Computed values

CGa4Cl6O [R3m] | r2SCAN+D3(BJ)-ATM | theoretical band gap: 2.95 eV
Pd5In7 [I4mm] | hybrid DFT (HSE06) | theoretical band gap: 0.00 eV
rubidium sodium indium fluoride Rb₂NaInF₆ [No. 225] | DFT-PBEsol | theoretical band gap: 5.47 eV
CdAl2O4 [P-42m] | r2SCAN+D3(BJ) | theoretical band gap: 3.01 eV
strontium titanium chloride SrTiCl₆ [No. 166] | DFT-PBEsol | theoretical band gap: 2.08 eV
Ir2AgAuSn8 [I4/mmm], +4.5% shear strain between [001] and [100] | hybrid DFT (HSE06) | theoretical band gap: 0.00 eV
BeZn₂SeTeS [No. 8] | WC | theoretical band gap: 1.37 eV
Au₆TeO₆ [No. 148] | DFT (r2SCAN) | theoretical band gap: 0.00 eV
Pb₃HgSTe₃ [No. 160] | r2SCAN0 (remark: doubtful: this method may have relaxed the cell to another structure than the given one) | theoretical band gap: 1.34 eV
ordered In₀.₂₅Ga₀.₅Al₀.₂₅Sb₀.₂₅P₀.₇₅ [No. 6] | DFT (LDA) | theoretical band gap: 0.26 eV
rhombohedral silver fulminate (AgNCO) | vdW-DF3-opt1 | theoretical band gap: 2.86 eV
intermetallic MgPt₂In [No. 139], +1.5% biaxial strain in the (001) plane | DFT (r2SCAN) | theoretical band gap: 0.00 eV
intermetallic PdGa [No. 221] | DFT-PBEsol | theoretical band gap: 0.00 eV
3C-SiC, +1.5% shear strain between [110] and [001] | DD-PBE0 | theoretical band gap: 2.25 eV; vs observed: unstrained SiC (β (cubic, 3C), F-43m): band gap 2.3 eV
Al₂B₃N₅ [No. 160] | hybrid DFT (HSE06) | theoretical band gap: 4.06 eV
intermetallic Zr₈Pt₂CuNi [No. 139] | r2SCAN-L | theoretical band gap: 0.00 eV